First-principles data

Ti6MnGe2 in P-62m by r2SCAN → magnetic moment per atom 0.32 μB per atom
KGeWO5 in C2/c by r2SCAN+U → magnetic moment per atom 0.00 μB per atom
Na2PbTcF8 in P2/m by r2SCAN → magnetic moment per atom 0.00 μB per atom
Sr2CrTiO6 in C2/m by r2SCAN+U → magnetic moment per atom 0.00 μB per atom